| formula | symmetry | functional | remark | ΔE_f [eV atom⁻¹] |
|---|---|---|---|---|
| Mg₂PbSnS₄ | P2/m, monoclinic | r2SCAN | - | -1.05 |
| Zn₂CdS₂Se | Cmc2₁, orthorhombic | SG4 | doubtful: it includes the strain energy of another functional's geometry | -0.65 |
| W₃NbC₄ | P6̄m2, hexagonal | mBEEF | doubtful: it includes the strain energy of another functional's geometry | -0.11 |
| ordered Hf₀.₅Ti₀.₅Ir₃ | Fm3̄m, cubic | RPA@r2SCAN | - | -0.78 |
| Mg₃Al | Pm3̄m, cubic | LDA | - | 0.00 |
| La₃FeSn | P4mm, tetragonal | r2SCAN+rVV10 | - | -0.36 |
| PdAl₂Se₄ | P4̄2m, tetragonal | r2SCAN | - | -0.67 |
| CuGeSbTe | R3m | HSE06 | - | -0.09 |
| IrIn2 | Fm-3m | LDA | - | -0.18 |
| ordered AlP₀.₂₅As₀.₇₅ | P4̄m2, tetragonal | PET-MAD-S 1.6+D3(BJ) (machine-learned potential) | - | -0.62 |
| Be₂Zn₃S₄Se | I4̄m2, tetragonal | PBEsol | - | -0.86 |
| Co3Ag2Sn | C2/m | BEEF-vdW | - | 0.28 |